First-principles data

Hf4Fe4Sn3Sb [P-43m]; r²SCAN; largest atomic moment 1.96 μB; magnetisation 0.34 T; size of the spin polarisation at Fermi level 68 %; lead of parallel spins over the best other order 26.8 meV per magnetic atom
LiMoO$_2$ [Fd$\bar{3}$m]; r2SCAN+U; largest atomic moment 1.70 μB; magnetisation 0.00 T; lead of parallel spins over the best other order -260 meV per magnetic atom
MnGa4Al [I4/mcm]; r²SCAN; largest atomic moment 2.76 μB; magnetisation 0.00 T; size of the spin polarisation at Fermi level 0.00 %; lead of parallel spins over the best other order -39 meV per magnetic atom
Ge$_{31}$ReTe$_8$Se$_{24}$ [R3m]; r2SCAN+rVV10 (remark: the magnetic order is undecided); largest atomic moment 0.59 μB; magnetisation 0.01 T; size of the spin polarisation at Fermi level 72 %
Sr$_5$Bi$_3$ [P6$_3$/mcm]; r²SCAN (remark: the magnetic order is undecided); largest atomic moment 0.06 μB; magnetisation 0.04 T; size of the spin polarisation at Fermi level 26 %
Na$_3$V(SO$_4$)$_3$ [R$\bar{3}$]; r²SCAN (remark: the magnetic order is undecided); largest atomic moment 1.55 μB; magnetisation 0.10 T; lead of parallel spins over the best other order 0.0 meV per magnetic atom
V$_2$MoO$_7$ [Pa$\bar{3}$]; r2SCAN+U; largest atomic moment 1.00 μB; magnetisation 0.14 T; lead of parallel spins over the best other order 2 meV per magnetic atom
AuTi$_{15}$O$_{32}$ [P$\bar{1}$]; r2SCANh (remark: the magnetic order is undecided); largest atomic moment 0.36 μB; magnetisation 0.02 T
RbSr$_2$GdSn$_{12}$O$_{16}$ [P3]; r2SCANh (remark: the magnetic order is undecided); largest atomic moment 6.91 μB; magnetisation 0.14 T; lead of parallel spins over the best other order 0.0 meV per magnetic atom
La$_7$Sc$_8$ThO$_{24}$ [P1]; r²SCAN (remark: the magnetic order is undecided); largest atomic moment 0.29 μB; magnetisation 0.02 T
ScCo$_2$Sb [Fm$\bar{3}$m]; r²SCAN; largest atomic moment 1.27 μB; magnetisation 0.39 T; size of the spin polarisation at Fermi level 100 %; lead of parallel spins over the best other order 146 meV per magnetic atom
Cr$_2$ZrTe$_4$ [Cm]; r2SCAN+rVV10; largest atomic moment 3.74 μB; magnetisation 0.50 T; size of the spin polarisation at Fermi level 57 %; lead of parallel spins over the best other order 42 meV per magnetic atom
LiSr$_2$IrO$_6$ [I4/m]; r²SCAN (remark: the magnetic order is undecided); largest atomic moment 0.72 μB; magnetisation 0.00 T; lead of parallel spins over the best other order -2 meV per magnetic atom
Sc$_3$Ti$_3$BTe$_2$ [P$\bar{6}$2m]; r²SCAN; largest atomic moment 0.67 μB; magnetisation 0.00 T; size of the spin polarisation at Fermi level 0.00 %; lead of parallel spins over the best other order -18 meV per magnetic atom
Zr$_2$VSi$_2$ [P4/mbm]; r²SCAN; largest atomic moment 1.38 μB; magnetisation 0.00 T; size of the spin polarisation at Fermi level 0.00 %; lead of parallel spins over the best other order -68 meV per magnetic atom
Cu$_3$NbO$_6$ [Ia$\bar{3}$]; r²SCAN; largest atomic moment 0.63 μB